DFT results

We ran MS0 on RbAgZnS2 [C2/c, No. 15] (remark: doubtful: it includes the strain energy of another functional's geometry) and found that its formation energy is -0.73 eV per atom.
We ran DFT (PBEsol) on ZrAuCuZn [F-43m, No. 216] and found that its elastic Debye temperature is 206.7 K.
We ran hybrid DFT (HSE06) on cubic CaHfF6 and found that its volume is 19.4 Å³ per atom.
When Ag3HfF7 [Cm] is calculated with hybrid DFT (HSE06), the calculated smallest direct gap is 3.967 eV.
We ran M06-HF on CaCd2Sb2 [P-3m1, No. 164] (external pressure of 4 GPa) and found that its calculated band gap is 5.33 eV.
When Cs2K2Cd2Te3Se [C2, No. 5] is calculated with DFT (PBEsol) (remark: doubtful), the mean electronic relative permittivity is 6.539 and the long-wavelength refractive index (mean over directions) is 2.557.
When Cs2RbTlCl4 [I4/mmm] (+1% uniaxial strain along [001]) is calculated with r2SCAN+D3(BJ)-ATM, the energy relative to the unstrained cell is 0.459 meV/atom and the uniaxial stress, positive in tension is 0.373 GPa.
When KRbMg3GeP4 [P2, No. 3] (under uniaxial strain of -1.2% in the [001] direction) is calculated with MGGAC, the calculated band gap is 1.66 eV.
When Nb3Mo3IrAl [R3] is calculated with hybrid DFT (HSE06) (remark: doubtful: the average over energy may be far from the value at the Fermi level itself, and can even change the other way), the density of states within about 0.2 eV of the Fermi level is 0.857 states/eV per atom.
We ran r2SCAN-L on MgPdTe [F-43m, No. 216] and found that its volume is 21.6 Å³ per atom.
When K2ZnSnSeTe3 [Cm] is calculated with DFT (r2SCAN), the volume is 35.3 Å³ per atom.
We ran DFT (r2SCAN) on NbRu3Si4 [R3, No. 146] and found that its volume is 13.7 Å³ per atom.
When V2Nb4C3 [P-3m1, No. 164] is calculated with DFT (r2SCAN), the volume is 13.1 Å³ per atom.
When KTlAgTaSe4 [I222, No. 23] is calculated with hybrid DFT (HSE06), the formation energy is -0.80 eV per atom.
We ran DFT (r2SCAN) on TaW2MoP4 [P-6m2, No. 187] and found that its phonon-limited resistivity at 300 K is 18.1 μΩ cm.
We ran optB88-vdW on BaHAt [P4/nmm] and found that its volume is 30.8 Å³ per atom.